[r²SCAN on HSE06 geometries] wurtzite AlN [P63mc], Zn on Al's site, charge +1, spin 1, about Cs symmetry: total spin population on the Al atoms = 0.01 electrons, total spin population on the N atoms = 1.88 electrons, total spin population on the Zn atoms = 0.11 electrons
[HISS + one-dimensional multiphonon theory with HSE06 coupling] quartz-type germania, oxygen vacancy, M_tot = 1 μ_B at q = +1, M_tot = 0 μ_B at q = 0, metastable state at q = 0 (remark: one charge is never the lowest (negative U); such values missed their lab check badly, and real capture can be far faster): σ_n(T = 300 K) for direct multiphonon capture of an electron at a defect of charge +1 = 2.7e-14 cm²
[PBEsol ΔSCF on r²SCAN+rVV10 geometries] monoclinic ZrO₂(001) hydroxylated to 7.5 bridged OH groups/nm², N atom (in C6H16HfN2; bonded to 2 C and Hf) of the adsorbed product of the step O-H* + O-Hf(NEtMe)3* → (O)2Hf(NEtMe)2* + HNEtMe (earlier: Hf(NEtMe)4 binds at O-H and loses NEtMe as HNEtMe), adsorption density 0.93 nm⁻² (remark: its lab check passed, but had no case like this; the product may have lower forms): E_B(N 1s) (adsorbate-free surface E_vac = 0, calibrated to one experimental line) = 402.73 eV
[harmonic transition-state theory on r²SCAN+rVV10//rev-vdW-DF2] H transfer from adsorbed NH₃ to the surface, leaving adsorbed NH₂, on Ir(211) already bearing 1.6 MeCp ligands per square nanometer, slab cell with a surface area of 1.82 nm² (remark: the same calculation in rev-vdW-DF2 missed its lab check on clean surfaces' barriers; any barrier to entering the layer is left out): log₁₀ of the reaction probability per gas-surface collision at 300 °C, without blocking by the layer = 0.0
[DFT (r2SCAN)] wurtzite ZnO [P63mc], Al on Zn's site next to Mg on Zn's site, charge +1, Cs symmetry, local vibrational mode: the 9th highest of 9, in a phonon gap: fractional contribution of the defect's aluminum atom to the kinetic energy of the mode = 0.28, kinetic energy distribution (KED) fraction for the most strongly contributing of 4 O atoms located 1.79 Å from the defect Al = 0.15, fraction of the mode's kinetic energy on an O atom 1.79 Å from the defect's Al (2nd largest fraction among 4 such atoms) = 0.07, squared amplitude of the normalized mass-weighted eigenvector on a Zn atom close to the defect = 0.07, proportion of the vibrational mode's kinetic energy carried by an O neighbour 1.79 Å away from the Al of the defect (3rd greatest share of 4 such neighbours) = 0.06, 4th largest fractional contribution to the kinetic energy of the mode among the 4 oxygen atoms 1.79 Å from the defect's aluminum atom = 0.06
[DFT (r2SCAN)] sphalerite-type GaN with Be and Ge occupying 8.33% and 8.33% of the cation sublattice, respectively, zero pressure, one Ga₄₀Be₄Ge₄N₄₈ SQS (remark: not checked against measurements): energy difference from the wurtzite phase, E − E_wurtzite = -5.8 meV per formula unit
[r²SCAN molecular dynamics] α-quartz SiO2(0001) with 9.7 geminal silanols per nm², after 6.3 exchanges per nm² of OH for Cl, one impact of a neutral 25 eV Ar atom, incident along the normal, aimed at a point 0.1 Å from the highest Si atom, on a line that passes 1.97 Å from Cl 2.7 Å above the top and 1.32 Å from H 1.7 Å above the top, slab at 0 K, depths below the host's highest atom, negative above it (remark: the total energy wasn't well conserved; one trajectory, not a mean): rise in potential energy 37.8 fs into the simulation = 1.40 eV, rise in potential energy 44.2 fs into the simulation = 5.32 eV, rise in potential energy 51.1 fs into the simulation = 11.56 eV, rise in potential energy 89.9 fs into the simulation = 12.33 eV, rise in potential energy 211.4 fs into the simulation = 10.62 eV, rise in potential energy 290.9 fs into the simulation = 8.38 eV
[DD-r²SCAN] GaN (gallium(III) nitride), complex formed by fluorine at an interstitial site and hydrogen at an interstitial site, spin magnetic moments of 0 and 1 μB in charge states +2 and +1, respectively (remark: the same atoms are lower as another defect; it has rearranged away from the named sites; from an extrapolated curve; such values missed their lab check): E_rel (q = +2, from the q = +1 geometry) = 2.66 eV, E_rel (q = +1, from the q = +2 geometry) = 4.39 eV
[DFT (r2SCAN)] amorphous InGaZnO_x (In/Ga/Zn molar ratio 2/3/1), O atom (bonded to 1 In and 2 Ga; to 1 In and 2 Zn without the defect; 2.78 Å from the defect) at interstitial H (charge -1; as H on metal; nearest metals Zn at 1.6 Å, Zn at 1.8 Å, In at 2.6 Å, Ga at 3.1 Å and Ga at 3.4 Å) (remark: such values missed their lab check; a learned potential made the glass; usually not the lowest form at this charge; includes a lasting rearrangement of the glass): ¹⁷O quadrupolar coupling constant C_Q = 6.02 MHz, asymmetry parameter of the nuclear quadrupole interaction = 0.83
[harmonic transition-state theory on rev-vdW-DF2] CH₃C* → CH₃* + C* on θ-CuAl₂(101) (Al/Cu termination) (remark: this method missed its lab check on barriers; the surface itself rearranges; a lower minimum than the products' lies just after the saddle): log10 k_b (s⁻¹ per site, unit coverages) at 300 °C = -0.6
[CCSD(T) with measured sublimation enthalpies] reaction WH2Cp2(g) + 20 N2O(g) → W(s) + 10 CO2(g) + 6 H2(g) + 20 N2(g): Δ_rH(298 K) = -61.27 eV
[PW6B95-D3(BJ)//ωB97X-D3(BJ)] intermediate of the gas-phase silylation Cu(dmap)2 + SiH2Cl2 → Cu(SiHCl2)(dmap) + Hdmap, doublet, whose only reacting bonds are the old Cu-O and the new H-O; Hdmap: 1-dimethylamino-2-propanol, dmap: 1-dimethylamino-2-propoxide (remark: not checked against measurements): H_rel (298 K, separated reactants as zero) = 33.5 kJ mol⁻¹
[DFT (r2SCAN)] amorphous gallium-zinc oxide (1:1 Ga:Zn), Zn atom (bonded to 4 O; 3.88 Å from the defect) at an O vacancy with one H 2.2 Å away (charge -1; as H on metal; the missing O was bonded to 1 Ga and 3 Zn; the metals nearest to the vacant site are Zn at 1.5 Å, Zn at 1.9 Å, Zn at 2.1 Å, Ga at 2.3 Å and Ga at 3.4 Å) (remark: not checked against measurements; a learned potential made the glass; the structure isn't a minimum in HSE06; metals trap two of the electrons; without the cell's charged background, about 0.2 eV higher per unit of positive charge; with the core hole its sign may differ): Zn 1s XPS binding energy shift (initial-state approximation) referenced to the mean of all Zn sites in the defect-free film = -0.52 eV, initial-state chemical shift of the Zn 1s XPS binding energy from the same atom's defect-free value = -0.29 eV
[ωB97X-D3(BJ)] formation of Ta(GeH₂Cl)Cl₄ from TaCl₅ and GeH₂ via gas-phase insertion: R_Ta–Cl (reacting bond in reactant 1) = 2.27 Å, Mayer bond order of the reacting Ta-Cl bond in the first reactant = 1.22, net charge on the Ta atom in reactant 1 by Hirshfeld partitioning = 0.61 e
[DD-RSH-CAM] 2H-molybdenum ditelluride [P6₃/mmc, no. 194], hydrogen at an interstitial site (remark: this method missed its lab check on levels): ZPL position for hole capture by a center of charge 0 = 0.72 eV, Franck-Condon shift d_FC for capture of a hole by a center of charge 0 = 0.37 eV, average phonon energy for hole capture in charge state 0 = 16 meV, lower-bound estimate of the Huang–Rhys parameter S for hole trapping in charge state 0 = 24.0, classical hole capture barrier from the configuration coordinate diagram (initial charge 0) = 0.08 eV, PL peak position for radiative hole capture by the 0 charge state = 0.35 eV
[PBE0-D3(BJ)//ωB97X-D3(BJ)] gas-phase dissociation TiCl₃(Me-amd) → TiCl₃ + Me-amd, Me-amd: N,N'-dimethylacetamidinato (remark: not checked against measurements): bond dissociation energy D_0 = 3.46 eV
[ωB97M-V/SMD//B3LYP-D4] Ge–H bond oxidation in GeH(GeH₃)(OH)-H (germanium cluster model) by aqueous H₂O₂, reactants plus 3 explicit H2O, etchant conc. 1 M, multistep oxidative route (remark: this method missed its lab check): relative Gibbs energy of the pre-reactive complex (25 °C, separated reactants as zero) = 22.5 kJ mol⁻¹, Gibbs free energy of the first transition state (Ge-O bond formation and 2 H transfers) relative to the separated reactants at 25 °C = 96.6 kJ mol⁻¹, relative Gibbs energy of the intermediate adduct (25 °C, separated reactants taken as zero) = 95.4 kJ mol⁻¹, ΔG(TS2) vs. separated reactants (H–O forming, Ge–H and O–O breaking, 25 °C) = 154.9 kJ mol⁻¹, Gibbs free energy of the product complex relative to the separated reactants at 25 °C = -363.8 kJ mol⁻¹
[LAK with a full core hole on r²SCAN geometries] amorphous In-Ga-Zn oxide (In:Ga:Zn = 1:4:1), O atom (of a hydroxyl; neighbours Ga at 1.93 Å (which has 5 O), In at 2.30 Å (6 O); H at 0.967 Å; 0.97 Å from the defect) at interstitial H (charge +1; as a hydroxyl; nearest metals Ga at 2.4 Å, In at 2.8 Å, Ga at 2.8 Å, Ga at 3.0 Å and In at 3.1 Å), 1 eV broadening, energy scale calibrated to ZnO's measured peak (remark: such values missed their lab check; a learned potential made the glass): photon energy at which the O K-edge absorption cross section first reaches 0.25 Mb = 533.41 eV, absorption-weighted mean photon energy ⟨E⟩ at the O K edge from 528 to 548 eV = 539.11 eV, photon energy of the 1st of 3 absorption maxima at the oxygen K edge = 535.1 eV, O K-edge NEXAFS peak energy (2nd peak out of 3) = 538.7 eV, hν at O K-edge XAS peak 3 of 3 = 546.2 eV
[ωB97X-D3(BJ)] gas-phase reaction Pt(NH₂)₂F₄ + NH₃ → Pt(NH₂)₃F₃ + HF: r(H–F) for the bond formed in the second product = 0.93 Å, Mayer bond order of the second product's new hydrogen–fluorine bond = 0.97
[DFT (r2SCAN)] amorphous indium-zinc oxide (1:2 In:Zn), O atom (of a hydroxyl; neighbours Zn at 1.97 Å (which has 4 O), Zn at 2.19 Å (5 O); H at 0.976 Å; 0.98 Å from the defect) at interstitial H (charge -1; as a hydroxyl; nearest metals Zn at 2.4 Å, Zn at 2.5 Å, Zn at 2.5 Å, Zn at 2.5 Å and In at 3.1 Å) (remark: such values missed their lab check; a learned potential made the glass; it may ionize in a larger cell; metals trap two of the electrons, and in HSE06 such forms are almost never as stable as charge +1; includes a lasting rearrangement of the glass): ¹⁷O quadrupolar coupling constant C_Q = -5.44 MHz, asymmetry parameter of the nuclear quadrupole interaction = 0.69
[DFT-PBEsol] Ru substituting for Si at the (211) twin boundary in C11b MoSi₂, 1 solute atom per 0.85 nm² (remark: not checked against measurements): Rice-Wang change in cleavage work per impurity atom (negative when embrittling), impurity at its minimum-energy site on either cleaved surface = -0.16 eV
[r²SCAN+rVV10//rev-vdW-DF2] atomic I adsorbed on Al-terminated Al3Ta(110) precovered with 6.5 I per nm², 1.4 nm² cell (remark: the same calculation in rev-vdW-DF2 missed its lab check on clean surfaces; the layer rearranges into a higher form than its reference, and a lower one may exist; an adsorbed state may be short-lived; the layer has a lower arrangement that the search missed): adsorption energy E_ads (negative = bound) = -1.54 eV, change in E_ads with respect to the pristine surface (positive = less strongly bound) = 1.37 eV
[PBEsol ΔSCF on r²SCAN+rVV10 geometries] fluorine-terminated anatase TiO₂(101) (5.2 terminal F/nm², 5.2 bridging F/nm²), I atom (bonded to Ti of the surface) of reacted SiH2I2 (split into FH2ISi (with F from the slab, with no bond to the surface) and I (on Ti)), adsorption density 0.86 nm⁻² (remark: its lab check passed, but had no case like this; other products may be lower): E_B(I 3d5/2) (adsorbate-free surface E_vac = 0, calibrated to one experimental line) = 625.62 eV
[LAK on r²SCAN geometries] MgZnO2 (Pmc21) with Mo on 3.12% of the Mg sites (6.6×10²⁰ cm⁻³), ordered alloy, periodic array of neutral dopants, at the undoped r2SCAN lattice, site symmetry 1, no spin-orbit coupling (remark: the same calculation in HSE06 missed its lab check; another form is close in energy, and other methods may prefer it): Fermi energy E_F above the valence-band maximum (VBM) = 3.564 eV, increase in the optical gap ΔE_g,opt = 0.713 eV, electron Drude effective mass = 0.459 m_e, unscreened plasma frequency = 1.41 eV
[r²SCAN ΔSCF on r²SCAN+rVV10 geometries] F/a-Al₂O₃ at 7.2 F atoms nm⁻², Cl atom (bonded to Si; one of 2 alike) of intact adsorbed SiHCl3, adsorption density 0.90 nm⁻² (remark: its lab check passed, but had no case like this; one small patch, and a learned potential made the glass; the surface is metastable, as it has a lower form; at best metastable, as a reacted form is lower): E_B(Cl 2p3/2) (adsorbate-free surface E_vac = 0, calibrated to one experimental line) = 206.56 eV
[HSE06//r²SCAN+rVV10] Cl/Si(111), coverage 11.7 Cl nm⁻², adsorbed on the clean 2×2 adatom/rest-atom reconstruction, 1.53 nm² slab cell (remark: a rebuilt layer, which a real surface needn't reach; r2SCAN+rVV10 missed its lab check on level shifts): E_vac(modified) − E_vac(unmodified), each relative to the potential deep in the slab = 1.23 eV
[RPBE//rev-vdW-DF2] elementary step Al(C₂H₅)₂Cl* + * → Al(C₂H₅)₂* + Cl* on Ni₂Al₃(101̄1) with Al termination: E_a from the adsorbed reactant = 0.29 eV, apparent activation barrier, referenced to the gas-phase reactant = -0.59 eV
[DD-PBE0] amorphous InGaZnO₄ containing an O_i defect, at a site where it rests at charge 0 as a peroxide ion, with O bonded to Ga at 2.05 Å, and O bonded to In at 2.15 Å, In at 2.21 Å, In at 2.65 Å (remark: a learned potential made the glass; not checked against measurements, and a related check on crystals missed; a single hole may be bound too weakly; one site in one model; includes a lasting rearrangement of the glass): E_CBM - E(1-/2-) = 1.57 eV, E(1-/2-) - E_VBM = 1.85 eV
[HSE06 band edges on the r²SCAN+rVV10 line-up] short-circuited TiN(111)/wz-Al₀.₆₇Sc₀.₃₃N(0001)/TiN(111) heterostructure with each electrode terminated by its Ti plane, 8 cation planes thick, ordered alloy with zigzag chains of the rarer cation, rock-salt TiN strained to fit the film, abrupt single-domain model, with Hf in place of all the outermost cations at its top interface, polarized toward the top interface (remark: this method missed its lab check; the electrode is strained by up to 5.6%): E_C − E_F at the interface that the polarisation points away from = 0.85 eV, Φ_n (P pointing toward the interface) = 1.24 eV, hole Schottky barrier height with polarization pointing away from the interface = 3.31 eV, hole Schottky barrier height with polarization pointing toward the interface = 2.92 eV
[B3LYP-D4/C-PCM] In–N bond cleavage in In(NH₂)₂(NH₃)-NHIn(NH₂)₂(NH₃) (a cluster model of InN) by HF together with H₃O⁺ in aqueous solution, pathway with the new ligand coordinating to the metal first, 3 additional explicit waters, preformed etchant complex at 1 mol/L (remark: this method missed its lab check; the metal has fewer neighbors than in many solids, so may react far more easily than its film; the metal may hold too few waters; ωB97M-V's barriers on metals are below measured ones; forms with a further bridge, which can be much lower, were left out): free energy rise between the two structures that determine the ωB97M-V barrier (25 °C) = 84.4 kJ mol⁻¹
[rev-vdW-DF2] pristine TiN(100), ordered monolayer of the sulfonic acid C8H18O3S (R-SO3H → RSO3* + ½ H2, R = octyl), packing density 3.74 molecules/nm², 1 per supercell (remark: this kind of calculation missed its lab check; such tilts were far too large): off-normal tilt of the molecular chains = 52 deg
[DFT (LDA)] perovskite CaTiO₃ supercell of 8 formula units with 1 Ti replaced by Ga and another 1 by Ta, lowest-energy config. found, stress = 0, SG P1, pseudocubic a ≤ b ≤ c, single domain, 0 K, const. strain (remark: the same calculation in r2SCAN+rVV10 missed its lab check; functionals disagree over twofold along one direction; the cell is polar, so this may be a frozen ferroelectric's response; r2SCAN+rVV10 overestimates undoped CaTiO3's permittivity): smallest principal component of the static permittivity tensor = 140, intermediate principal value of the static permittivity tensor = 162, largest principal zero-frequency dielectric constant = 206